r²SCAN gives Zr2Co3Al (P4_332) a largest site-resolved magnetic moment of 1.49 μB, a J_s of 0.44 T, an abs(P(E_F)) of 2 % and an energy of the lowest non-ferromagnetic order relative to the ferromagnetic state of 14 meV per magnetic atom.
HSE06 gives K2Gd4MgHf2O12 (C2/c) a calculated minimum direct band gap of 5.19 eV.
r²SCAN predicts that CsTa6C3Se6 (P-31m) has a net magnetization of 0.00 μ_B/atom.
r²SCAN gives Y2NiRu (Fm-3m) a bulk modulus of 100 GPa.
r²SCAN gives TiTaMo (P3m1) a shear modulus G of 63 GPa and a Young's modulus E of 169 GPa.
r²SCAN gives dibarium trisilicate (P2_1) a shear modulus G of 35 GPa and a Young's modulus E of 88 GPa.
r²SCAN+U gives a (1 1 0)-oriented surface of nickel niobate (P4_2/mnm) a specific surface energy of 1.04 J/m2.
HSE06 predicts that NaLi2Sb (Fm-3m) has a net magnetization of 0.00 μ_B/atom.